Ra2BiNbO6 [I4/m] was studied in r²SCAN, where its mean energy of the longitudinal polar phonons equals 68 meV and its electronic permittivity behind the polarons equals 5.45.
Within r²SCAN, Cu2TiS4 [P-3m1] is found to have a volume of 17.6 Å³ per atom.
Within r²SCAN, HfAl5 [P4/mmm] is found to have a computed band gap of 0.00 eV.
Within the Bethe-Salpeter equation (on r2SCAN's bands, from G0W0's gap), Rb(AsF3)(BF4) [P213] (gap: G0W0) is found to have a computed photon energy of the first bright exciton (counted from G0W0's gap) of 8.12 eV.
Tl2Cu2HfSe4 [C2/m] was studied in r2SCAN+rVV10, where its volume equals 22.9 Å³ per atom.
LaRuN2 [P4/mmm] was studied in r²SCAN, where its density equals 7.87 g/cm³ and its states at Fermi level equals 0.43 per eV per atom.
Ac2Br3ClF2 [P3m1] was studied in r2SCAN+rVV10, where its density equals 5.70 g/cm³, its energy above competing phases equals 17 meV/atom and its cohesive energy equals 5.12 eV/atom.
SiTe [R3m] (ISPIN = 1) was studied in r2SCAN+rVV10, where its density equals 5.22 g/cm³, its cohesive energy equals 3.42 eV/atom and its states at Fermi level equals 0.031 per eV per atom.